With optB88-vdW, we obtain for SnAg4Pd [C2/m, #12] a density of states N(E) averaged over approximately E_F ± 0.2 eV of 0.309 states/eV per atom.
With optB86b-vdW, we obtain for lanthanum at the barium position in HfBaS3 [R-3c, #167] (on 1 of 6 sublattice sites) a computed widest gap in the density of states around E_F of 1.262 eV and a computed energy gap between occupied and unoccupied states of 0.000 eV.
Calculations on Y6In5Ga [Cmmm] with r²SCAN+D3(BJ)-ATM+SOC (remark: doubtful: it includes the strain energy of another functional's geometry) yield a formation energy per atom of -0.64 eV/atom.
With DFT (r2SCAN), we obtain for magnesium at the silver position in a sheet of TcAg2Br6 (on 1 of 8 sublattice sites) a substitution energy E_sub of -3.59 eV.
With DFT (PBEsol), we obtain for PdPt2Y [P4/mmm, #123] a density of states N(E) averaged over approximately E_F ± 0.4 eV of 0.671 states/eV per atom.
Calculations on Pd substituting for Fe (4-fold site) in Fe5B2Si [Fmmm] (1 in 20) with DFT (r2SCAN) yield a density of states N(E) averaged over approximately E_F ± 0.4 eV of 0.557 states/eV per atom, a spin polarisation near the Fermi level of -38.33 %, a net spin magnetic moment per cell of 40.41 Bohr magnetons and a maximum atom-resolved spin moment of 2.496 Bohr magnetons.
With optB88-vdW, we obtain for a neutral indium-on-aluminum antisite in AlInAsSb [P3m1, #156] (calculated in a cell of 36 atoms) a computed energy gap between occupied and unoccupied states of 0.000 eV.
Calculations on SrS3(100) surface [P-421m, #113] (thickness t = 13.3 Å) with DFT (PBEsol) yield a computed energy band gap of 1.26 eV.